Calculated properties

Crystal  Case  Functional  Remark  Result
low-cristobalite SiO₂(101) (single-silanol coverage: 4.9 nm⁻²)  gain peak (mostly the umbrella of CH3 bonded to C) in the infrared difference spectrum (after less before, reacting groups only, field normal to the surface, 20 cm-1 line width) of the step O-H* + Si(nPr)Cl3 → O-Si(nPr)Cl2* + HCl, 1.6 nm² per periodic cell  r2SCAN+rVV10  such values missed their lab check in r2SCAN+rVV10; the product may have lower forms  harmonic wavenumber 1394 cm-1
gaseous POBr  name: bromooxophosphorus  ωB97X-D3(BJ)  -  harmonic wavenumber (mode 1 of 3 in ascending order) 266 cm-1; harmonic wavenumber (mode 2 of 3 in ascending order) 437 cm-1; harmonic wavenumber (mode 3 of 3 in ascending order) 1330 cm-1